Q: What does MACE-MPA-0 (machine-learned potential) give for SrPtIn2 (Cmcm)?
A: The formation enthalpy is -0.7 eV atom⁻¹.

Q: What does DFT (LDA) give for Hf2Zr2S3Se5 (P3m1)?
A: The formation enthalpy is -1.5 eV atom⁻¹.

Task: estimate the PBE+D3 result for InAlS3 (R32).
Answer: formation enthalpy -0.9 eV atom⁻¹

Q: What does PBE+D3 give for In2Al3As4P (Imm2) (remark: doubtful: it includes the strain energy of another functional's geometry)?
A: The formation enthalpy is -0.4 eV atom⁻¹.

Task: estimate the r²SCAN+rVV10 result for SnSi3C2Ge2 (Pm) (remark: doubtful: it includes the strain energy of another functional's geometry).
Answer: formation enthalpy 0.3 eV atom⁻¹

Task: estimate the PET-MAD-S 1.6 (machine-learned potential) result for AgCuAu2Sn2 (Immm).
Answer: formation enthalpy 0.0 eV atom⁻¹

Task: estimate the DFT-PBEsol result for Pb4SnSe5 (R-3m).
Answer: formation enthalpy -0.5 eV atom⁻¹

Q: What does PBE+D3(BJ) give for NbMo2WTe8 (Pm)?
A: The formation enthalpy is -0.3 eV atom⁻¹.

Q: What does PET-MAD-S 1.6 (machine-learned potential) give for In5AlN4AsP (Cm)?
A: The formation enthalpy is -0.2 eV atom⁻¹.

Task: estimate the vdW-DF-cx result for FeCo2Ni5 (Pm) (remark: doubtful: it includes the strain energy of another functional's geometry).
Answer: formation enthalpy 0.0 eV atom⁻¹

Q: What does AM05 give for hexagonal antiperovskite LiBa3N?
A: The formation enthalpy is -0.4 eV atom⁻¹.

Q: What does DFT-PBEsol give for a sheet of SnGeBi2Sb2Se8?
A: The formation enthalpy is -0.3 eV atom⁻¹.

Q: What does DFT-PBEsol give for Ni2SbTe2 (P6_3/mmc) (remark: doubtful: it includes the strain energy of another functional's geometry)?
A: The formation enthalpy is -0.2 eV atom⁻¹.

Q: What does r²SCAN+D3(BJ) give for Mo4Te3S5 (Cm)?
A: The formation enthalpy is -0.8 eV atom⁻¹.

Task: estimate the DFT-PBEsol result for Ag6GaSn (P-6m2).
Answer: formation enthalpy 0.0 eV atom⁻¹

Task: estimate the PBE+D2 result for a sheet of O1-NiO2 (P-3m1) (1 monolayer).
Answer: formation enthalpy -0.6 eV atom⁻¹